Simulation summary

oxygen chemisorbed on a one-atom-thick iridium overlayer on the (111) face of rhodium at -2 percent strain | the mean of r2SCAN and BEEF-vdW | oxygen adsorption energy (θ = 1/4 ML): -1.43 eV | energy to exchange the top two layers with adsorbed oxygen: -0.21 eV atom⁻¹
oxygen on a monolayer of Ag on Os(0001) at +1.6% strain | the mean of r2SCAN and BEEF-vdW | oxygen adsorption energy (θ = 1/4 ML): -0.34 eV | differential O adsorption energy from 1/4 to 1/2 ML: 0.8 eV | O adsorption energy (θ = 1/2 → 1 ML): 1.67 eV | Δφ(θ = 1/4 ML): 1.47 eV | out-of-plane O vibration frequency at 1/4 monolayer: 421 1/cm | energy to exchange the top two layers with adsorbed oxygen: 0.22 eV atom⁻¹
Ga for Si in plane 4 (site 1, with 4 Si as neighbours) at a contact of amorphous Ti0.50Si0.50 on Si, sample 11 | r²SCAN | ΔV (doped − undoped): 0.797 Å³ | post-dopant-removal residual energy: 0.00030 eV | abs(ΔV) remaining after removal of the dopant: 0.14 Å³
oxygen on Mo(110), after 56 L of O2 at 300 K | kinetic Monte Carlo on r2SCAN (VASP, runs: 64) | oxygen coverage θ_O: 0.65 ML
W Σ11(332) GB with Si and O co-segregated to interstitial sites 2 and 3 respectively | LDA (CP2K, on a learned potential's structure) | specific grain boundary resistance: 1.715 fΩ m²
reaction in which BCl inserts into the bond between H3C and GeH3 | CCSD(T) at the basis limit | ΔE‡ for insertion: 121.53 kJ mol⁻¹ | ΔE_r: -266.39 kJ mol⁻¹ | singlet–triplet splitting of the attacking species: 247.59 kJ mol⁻¹
Cu Σ13(320) GB with co-segregated C (interstitial site 1 and the loose substitutional site) and O (interstitial site 3) | r²SCAN | excess volume: 1.54 Å | specific grain boundary resistance: 1.804 fΩ m²
arsenic diffusion via the Si⁰–Si²⁺–O pathway at the +1.0% strained SiO2/Si(110) interface (model E, entry 30, d(Si–Si) = 2.35 Å, ∠Si–O–Si = 138°) | r2SCAN (VASP, on a learned potential's structure, spin orbit: False) | activation energy for migration: 0.71 eV
oxygen chemisorbed on a one-atom-thick rhenium overlayer on the (111) face of iridium at +2 percent strain | r2SCAN (VASP, free layers: 2, k points: 12, layers: 4) | oxygen adsorption energy (θ = 1/4 ML): -3.69 eV | Δφ(θ = 1/4 ML): -0.10 eV
selenium incorporated in the film on the silicon site surrounded by 6 titanium and 1 silicon atoms (site 13) in sample 8 of silicon contacted with amorphous Ti0.50Si0.50 | r2SCAN (VASP, relaxed, k points: 4) | E_seg relative to the bulk: -2.00 eV | change in electron Schottky barrier height: 0.049 eV | ΔV (doped − undoped): 3.50 Å³
Ru (20-21) GB with O_i (site 1) + C_Ru (loose site) + S_Ru (tight site) | r2SCAN (our DFT code, on a learned potential's structure) | specific grain boundary resistance: 1.021 fΩ m²
Sb for Si in plane 1 (site 1, with 3 Ti and 3 Si as neighbours) at a contact of amorphous Ti0.50Si0.50 on Si, sample 7 | HSE06 + SOC | E_seg relative to the bulk: -1.37 eV | change in electron Schottky barrier height: -0.115 eV